Calculations on ZrZn2In (P4/mmm) with MACE-MPA-0 (machine-learned potential) yield an incompressibility of 96 GPa.